At the PBE level, orthorhombic ordered Ta₀.₅Nb₀.₅HfSi₂ (space group Pmmm) shows a volume of 17 Å³ per atom.
According to PBEsol, N on the O site (next to 1 Ge and 2 Si) in orthorhombic ordered Ge₀.₅Si₀.₅O₂ (space group Cmmm) (12.5% N-doped, +1% (001) epitaxial strain ({001} in tetragonal indexing)) (remark: doubtful) has a largest spin moment on one atom of 0.305 μB.
According to r2SCAN+D3(BJ), monoclinic Hf₃S₂Se₂Te₂ (space group C2/m) has a formation energy of -1.5 eV per atom.
At the PBE level, a (010)-oriented surface of monoclinic ordered MgS₀.₆Se₀.₄ (space group Cm) (d_slab = 6.1 Å) shows an electron affinity of 3.1 eV.
According to PBEsol, a (100)-oriented surface of tetragonal AlGa₂AsSb₂ (space group I4̄m2) (d_slab = 5.3 Å) has a mean distance to the nearest neighbour of 2.726 Å, a distance between the film's outermost nuclei of 3.683 Å and a shortest distance between two atoms of 2.594 Å.
At the PBEsol level, a (112̄0)-oriented surface of rhombohedral YbNaS₂ (space group R3̄m) (d_slab = 3.9 Å) (remark: 4f levels left out) shows an ionization potential of 5.8 eV.
Measurements on GaAs (F-43m) find a surface energy of 0.76 J/m² (single crystal, (110) face, double cantilever beam). According to PBE+D4, the (11-20) surface of wurtzite GaAs (space group P63mc) (12.0 Å film) (remark: doubtful: it includes the strain energy of another functional's geometry) has a surface energy of 0.8 J/m².
According to PBEsol, Se on the B site in hexagonal Pt₃NaB (space group P6/mmm) (with 25% selenium) has a density of states within about 0.4 eV of the Fermi level of 0.339 states/eV per atom.
Experimentally, undoped MoSe2 (layer-type, P63/mmc) has a band gap of 1.1 eV. At the HSE06 level, a neutral Mo vacancy in 2H-molybdenum diselenide (space group P6₃/mmc) (24-atom simulation cell) (remark: doubtful) shows a computed widest gap near the Fermi level of 0.340 eV.
According to PBEsol, a (100)-oriented surface of tetragonal ordered Na₀.₅Li₀.₅GaTe₂ (space group I4̄) (d_slab = 16.9 Å) has a computed band gap of 1.5 eV.
At the PBE+D3(BJ) level, a 2D slab of 6R-lead iodide (2 layers thick) shows a mean distance to the nearest neighbour of 3.242 Å, a height between the outermost atoms of 10.87 Å and a mean spacing of the layers of 7.067 Å.
At the LDA level, the (001) surface of ZrTiO4 (space group P2/c) (7.7 Å film) shows an ionization potential of 6.4 eV.
According to SevenNet-0+D3(BJ) (machine-learned potential), tetragonal lithium tetraselenophosphate (space group I4̄2m) has a formation energy of -0.8 eV per atom.
At the PBEsol level, neutral interstitial Ar in wurtzite mercury sulfide (space group P6₃mc) (36-atom simulation cell) shows a largest shift of a host atom of 0.280 Å.
According to HSE06@PBE, a (001) film of Na3PS4 (about 14 Å thick (on the ordered crystal's own axes), with O for the outermost S) has a computed smallest direct gap of 3.346 eV.
At the PBEsol level, a (110)-oriented surface of tetragonal ordered PtCd₀.₅Zn₀.₅ (space group P4/mmm) (d_slab = 8.2 Å) shows a density of states within about 0.2 eV of the Fermi level of 0.359 states/eV per atom.
According to HSE06@PBE, a sheet of LiOH (space group P4/nmm) (2 layers) has a computed smallest direct gap of 5.557 eV.
According to PBE, a (112̄0)-oriented surface of trigonal AlWN₂ (space group P3m1) (d_slab = 6.0 Å) has an ionization potential of 3.8 eV.
At the PBEsol level, a (010)-oriented surface of monoclinic HfAgRbTe₃ (space group P2₁/m) (d_slab = 8.3 Å) shows an electron affinity of 3.5 eV.
In experiments on Al (Fm-3m), the mean surface energy is 0.98 J/m² (solid-vapor surface). According to PBE, the (10-10) surface of dhcp Al (space group P63/mmc) (12.4 Å film) has a surface energy of 0.8 J/m².
According to rev-vdW-DF2, a sheet of CdNi2Br6 (space group C2/m) (1 layer) has a mean distance to the nearest neighbour of 2.567 Å, a height between the outermost atoms of 3.120 Å, a lattice constant a of 3.740 Å and a lattice constant b of 19.68 Å.
When CaCl2 (Pnnm) is measured, the band gap is 10.5 eV (single crystal, XPS and quantum yield). At the LDA level, orthorhombic calcium chloride (space group Pnnm) shows a computed band gap of 5.2 eV.
According to PBE, a neutral Si vacancy (site 2 of 2) in orthorhombic ordered Ge₀.₂₅Si₀.₇₅O₂ (space group Cmmm) (relative to the pure elements, supercell of 24 atoms) has a formation energy of 13.4 eV.
At the PBEsol level, trigonal ordered Cd₀.₅Hg₀.₅Te₀.₂₅Se₀.₇₅ (space group P3m1) shows a volume of 30 Å³ per atom.